crystal, space group, system, theory, remark, result
TaWS2Te2, P-6m2, "niobium incorporated on the tantalum sublattice, 25% Nb", r2SCAN+rVV10+SOC, "doubtful: the cells may differ in a second way, such as a distortion that only some of them made, so their differences needn't come from the stated change", DOS within ~0.4 eV of EF 0.523 states/eV per atom
Ti2Mo2Ru, I4/mmm, "zirconium incorporated on the titanium sublattice, 1 in 10", r²SCAN, -, DOS within ~0.4 eV of EF 0.520 states/eV per atom
TaRu2RhAl2, P4mm, "neutral Rh vacancy (site 2 of 2), 48-atom cell", GGA-PBEsol, -, DOS within ~0.4 eV of EF 0.624 states/eV per atom
LaAuAl, Imm2, "neutral lanthanum on the gold site, 24-atom cell", HSE, -, DOS within ~0.4 eV of EF 0.560 states/eV per atom
Mn6Sn2CN, C2/m, -, r²SCAN, -, DOS within ~0.4 eV of EF 0.558 states/eV per atom; spin polarization near the Fermi level -13.07 %; largest on-site spin moment 3.320 μ_B
WPd4, R-3m, -, BEEF-vdW, -, DOS within ~0.4 eV of EF 1.131 states/eV per atom
WPt12Al3, P4/mmm, -, r²SCAN, -, DOS within ~0.4 eV of EF 0.489 states/eV per atom
Ag2CuAl, P2/m, "neutral carbon in an interstitial position, 32-atom cell", r²SCAN, -, DOS within ~0.4 eV of EF 0.261 states/eV per atom